First-principles data

rutile SnO2 in No. 136, indium at the tin position adjacent to gallium at the tin position, charge -1, spin 1/2, about Cs symmetry, nucleus: Sn with 6 O at 2.06 to 2.08 Å, 4.79 Å from the atom with the most spin, mean of 2 alike | DD-PBE0 on HSE06 geometries | site spin magnetisation (Voronoi-cell integration): 0.000 electrons
clean α-Al2O3(0001), C atom (in C5H7O2; bonded to O and 2 C; one of 2 alike) of reacted acetylacetone (enol) (split into C5H7O2 (on Al) and H (on O)), adsorbed at a surface density of 0.73 × 10¹⁴ per cm² | PBEsol ΔSCF on r2SCAN+rVV10 geometries (remark: not checked against measurements; other products may be lower; less sure, as electrons probably drifted into a level that the hole pulls down) | ΔBE of C 1s with respect to C bonded to O and 2 C in isolated acetylacetone (C-O 1.25 Å, C-C 1.43 to 1.50 Å): -0.43 eV
monoclinic ZrO2 in No. 14, vanadium at the zirconium position, charge -2, spin 3/2, about C1 symmetry, nucleus: Zr with 7 O at 2.03 to 2.28 Å, 3.14 Å from the atom with the most spin | DD-PBE0 on HSE06 geometries (remark: hardly checked against measurements for such a metal; the isotropic part is numerically unsure by about 3 MHz; the isotropic part lacks core polarization) | a_iso(⁹¹Zr): -1.63 MHz
cubic diamond (C), sulfur substitutional adjacent to a nitrogen substitutional, ground-state configuration in each charge state | hybrid DFT (HSE06) | relaxation volume ΔV_rel of the +1 charge state, Fermi energy at the valence band edge: 9.1 Å³ | relaxation volume in charge state +1 with the Fermi level at the conduction band minimum: 10.0 Å³ | strain derivative of the defect formation energy, dE_f/dε, for biaxial tension in the (001) plane, q = +1, EF at the VBM: -473 meV/% | dE_f/dε for uniaxial stress ∥ [110] (ε > 0 in tension, q = +1, EF = E_VBM, min. over orientations): -342 meV/% | max ∂E_form/∂ε for [110] uniaxial stress, tension positive, maximum taken over orientations, charge state q = +1, εF = VBM: -126 meV/%
pristine Al(111) slab, band of the skeletal bend at CH bonded to two C (mixed with the skeletal bend at CH bonded to Al and two C; the lower in wavenumber of 2 such; one mode per cell) at the reacting site after the step RuCp2 → Ru(C5H5)* + C5H5*, computational cell 1.1 nm² in area | DFT (PBEsol) (remark: such values missed their lab check in r2SCAN+rVV10; the product may have lower forms) | harmonic wavenumber: 569 cm-1
gas-phase dissociation GaCl2(hmds)⁺ → GaCl2 + hmds⁺ (rearranged), hmds: bis(trimethylsilyl)amido | ωB97M-V//ωB97X-D3(BJ) (remark: not checked against measurements) | ΔE of dissociation at 0 K: 1.07 eV
Q³ α-cristobalite SiO2(101) surface (4.9 SiOH nm⁻²), band of the O-H stretch of OH bonded to Hf and Si (one mode per cell) at the reacting site after the step O-HfCl(OH)2* + H2O → O-Hf(OH)3* + HCl (earlier: HfCl4 binds at O-H and loses Cl as HCl, then H2O replaces the grafted group's Cl with OH, releasing HCl (twice)), computational cell 1.6 nm² in area | DFT (PBEsol) (remark: such values missed their lab check in r2SCAN+rVV10; the product may have lower forms) | harmonic wavenumber: 3540 cm-1
a-InGaZnO (In:Ga:Zn = 1:3:6), Zn atom (neighbours O at 1.86, 1.92, 1.98 and 1.99 Å; nearest metal Zn at 2.98 Å; 2.44 Å from the defect) at interstitial H (charge +1; as a hydroxyl; nearest metals Zn at 2.4 Å, Zn at 2.4 Å, Zn at 2.5 Å, Ga at 2.6 Å and Zn at 2.6 Å) | r2SCAN ΔSCF (remark: not checked against measurements; a learned potential made the glass; without the cell's charged background, about 0.2 eV higher per unit of positive charge) | Zn 2p core-level binding energy shift relative to the Zn average in the defect-free film: -0.27 eV
hexagonal La2O3, nitrogen at the oxygen position adjacent to hafnium at the lanthanum position, charge +1, spin 1/2, on the O site with 6 La at a mean 2.73 Å, about C1 symmetry, nucleus: Hf with 5 O at 2.04 to 2.19 Å and 1 N at 2.32 Å, part of the defect, 2.32 Å from the atom with the most spin | PBEsol on HSE06 geometries (remark: this charge is never the stable one; the isotropic part lacks core polarization) | ¹⁷⁷Hf Fermi contact hyperfine interaction: -16.7 MHz | axial part (A∥ − A_iso)/2 of the ¹⁷⁷Hf hyperfine tensor: 0.60 MHz
attack by H2F3⁻(aq) on the SiON model cluster Si(NH2)2(OH)-OSiH3 with rupture of the Si–O bond, associative attack at 1 molar etchant, with 3 more water molecules included explicitly | r2SCAN-D4/SMD//B3LYP-D4 (remark: this method missed its lab check) | ΔG(separated reactants → reactant complex) at 25 °C: -8.2 kJ mol⁻¹ | activation free energy from the separated reactants to the first transition state (Si–F bond formation) at 25 °C: 14.6 kJ mol⁻¹ | G(first intermediate, adduct) − G(separated reactants) at 25 °C: -46.1 kJ mol⁻¹ | ΔG of TS2 vs. separated reactants (H transfer, 25 °C): -24.0 kJ mol⁻¹ | relative Gibbs energy of the adduct INT2 (25 °C, separated reactants as zero): -44.2 kJ mol⁻¹ | Gibbs energy of the third activated complex (Si-F bond forming) minus the summed Gibbs energies of the individual reactants at 25 °C: -24.2 kJ mol⁻¹
a-InGaZnO (In:Ga:Zn = 5:1:3), O atom (bonded to 2 In and 2 Zn; 2.79 Å from the defect) at an O vacancy holding one H (charge -1; as H on metal; the missing O was bonded to 2 In, 1 Ga and 1 Zn; nearest metals Ga at 1.8 Å, In at 2.1 Å, In at 2.2 Å, Zn at 2.2 Å and In at 3.5 Å) | DFT (r2SCAN) (remark: not checked against measurements; a learned potential made the glass; it may ionize in a larger cell; metals trap two of the electrons, and in HSE06 such forms are almost never as stable as charge +1; without the cell's charged background, about 0.2 eV higher per unit of positive charge; with the core hole its sign may differ) | initial-state O 1s core-level binding energy shift relative to the O average in the defect-free film: -0.46 eV | initial-state ΔBE(O 1s) vs. the same atom without the defect: -0.06 eV
IrO2 in No. 136, N bound to the Ir vacancy, N with 1 O in its coordination shell, host O pushed out of the lattice sites | DFT (r2SCAN) | ħω_min of the three N normal modes (frozen host): 65 meV | N vibrational energy ħω (middle of three modes, frozen host lattice): 89 meV | highest of the three localised-mode energies of nitrogen (frozen host): 156 meV
CHCHCCCHCHCC* + O* → CCHCCCHCHCC* + OH* on Rh(100) | r2SCAN+rVV10//rev-vdW-DF2 (remark: the same calculation in rev-vdW-DF2 missed its lab check) | activation barrier with respect to the separately adsorbed reactants: 1.36 eV
HfZrO4 in No. 7, hydrogen interstitial adjacent to titanium at the hafnium position, polar orthorhombic phase, Hf and Zr in alternate (001) planes, charge -3, spin 1, about C1 symmetry, nucleus: O with 2 Zr at 2.05 to 2.33 Å, 1 H at 2.15 Å, 1 Hf at 2.17 Å and 1 Ti at 2.26 Å, 2.26 Å from the atom with the most spin | PBEsol on HSE06 geometries | isotropic hyperfine interaction with the oxygen-17 nucleus: 2.17 MHz | A_dip(¹⁷O) (A∥ = A_iso + 2A_dip): -0.57 MHz | nuclear quadrupole coupling constant of ¹⁷O: 0.81 MHz | site spin magnetisation (Voronoi-cell integration): 0.024 electrons
aqueous-phase H2O2 oxidation of the Si(OH)3-Si(SiH3)3 cluster model of Si at its Si-Si bond, 3 additional explicit water molecules, 1 M etchant, stepwise oxidation | ωB97M-V/SMD//B3LYP-D4 (remark: this method missed its lab check; in ωB97M-V/SMD it lies below a neighboring minimum, so is no barrier from that side) | Gibbs energy of activation for TS1 measured from the separated reactants (Si-O formation and H transfer, 25 °C): 72.6 kJ mol⁻¹
InAl3P4 in No. 215, beryllium at the aluminum position, alloy with an ordered atomic arrangement | hybrid DFT (HSE06) | distance between Be and its nearest neighbor P in the 0 charge state: 2.23 Å | Be off-site displacement, q = 0: 0.01 Å
Ti(CH3CH(CH3)O)4* → Ti(CH3CH(CH3)O)3* + CH3CH(CH3)O* over Si-terminated C54 TiSi2(111) at 4.4 preadsorbed I per nm², slab area 1.82 × 10⁻¹⁴ cm² per cell | RPBE//rev-vdW-DF2 (remark: the surface itself rearranges; the layer rearranges into a higher form than its reference, and a lower one may exist; only an estimate, as no saddle converged; it binds differently on the clean surface) | transition-state energy relative to that on the clean surface, both referenced to the gas phase: 1.87 eV
RuSi in No. 221, beryllium at the silicon position, chemical-potential range limited by precipitation of the pure elements or by vacancies forming spontaneously, without other compounds as competing phases | DFT (r2SCAN) (remark: not checked against measurements; may not be converged with the cell's size) | defect formation energy of dissolved Be, Ru-rich chemical potentials, bulk Be reference: -0.80 eV | defect formation energy of dissolved Be, Si-rich chemical potentials, bulk Be reference: -0.53 eV
clean GaAs(110), reaction AsH3(g) → AsH2* + H* (dissociative adsorption; AsH2 goes to the Al atom and H to the As atom) at two bonded surface atoms (bare Al and bare As), 1.35 nm² cell | transition-state theory on ωB97M-V//r2SCAN+rVV10 (remark: r2SCAN+rVV10 missed its lab check on barriers; a higher saddle may lie on the way) | log10 of the rate in s⁻¹ per unoccupied site for gas-phase reactant at 1 Torr crossing the barrier at 400 °C: -2.0 | log10 of the rate in s⁻¹ per unoccupied site for gas-phase reactant at 1 Torr crossing the barrier at 550 °C: -1.0 | log10 of the rate in s⁻¹ per unoccupied site for gas-phase reactant at 1 Torr crossing the barrier at 700 °C: -0.4 | lg(k/s⁻¹), adsorbed state → TS, at 400 °C: 2.7 | lg(k/s⁻¹), adsorbed state → TS, at 550 °C: 4.5 | lg(k/s⁻¹), adsorbed state → TS, at 700 °C: 5.8
amorphous HfO2 on amorphous InGaZn4O7, Zn atom (bonded to 1 H at 1.84 Å and 4 O at 2.01 to 2.18 Å; bonded to the added H; 0.2 Å into the amorphous InGaZn4O7 from the interface) at an O vacancy with added 2 H (charge +2; 1.4 Å into the amorphous InGaZn4O7 from the interface) in a stack | r2SCAN ΔSCF on HSE06 geometries (remark: atoms' shifts narrowly missed their lab check; one small model of the interface; includes a wider rearrangement of the stack; atoms move off their sites) | Zn 2p CLS vs. the same atom with the defect absent: 0.16 eV
Si3N4(0001) (β phase, NH2: 6.0 nm⁻², NH: 6.0 nm⁻²), C atom (in a molecule with no bond to the surface; bonded to 2 H, C and Ru; one of 2 alike) of intact adsorbed (2,4-dimethylpentadienyl)(ethylcyclopentadienyl)ruthenium, adsorbed at a surface density of 0.67 × 10¹⁴ per cm² | r2SCAN ΔSCF on r2SCAN+rVV10 geometries (remark: its lab check passed, but had no case like this) | EB(C 1s) (adsorbate-free surface E_vac = 0, calibrated to one experimental line): 288.34 eV
abstraction reaction Zn(CH3)2 + O → Zn(CH2)(CH3) + OH in the gas phase | ωB97M-V//ωB97X-D3(BJ) (remark: this method missed its lab check on activation energies; the saddle lies below the separated products) | enthalpic barrier at 298 K from infinitely separated reactants along the triplet reaction path: -49.6 kJ mol⁻¹
InAlP2 in P-4m2, Bi on Al's site | r2SCAN with HSE06 band edges | zero-phonon energy for electron capture at a centre of charge +1: 1.36 eV | Franck–Condon relaxation energy on electron trapping by the +1 charge state: 0.20 eV | ⟨ħω⟩ (e⁻ capture, initial q = +1): 39 meV | lower bound on the Huang–Rhys factor S for electron capture in charge state +1: 5.1 | classical ΔEb for nonradiative electron capture at charge +1: 1.73 eV | emission linewidth at room temperature for electron capture by the +1 charge state: 0.26 eV
single Cs atom on S-deficient freestanding monolayer 1T-PtS2, with a closest pair of S atoms removed from the top and bottom surfaces, relaxed adsorption geometry | r2SCAN+rVV10 (remark: this method missed its lab check) | atom–sheet distance, measured from the sheet's mid-plane: 3.21 Å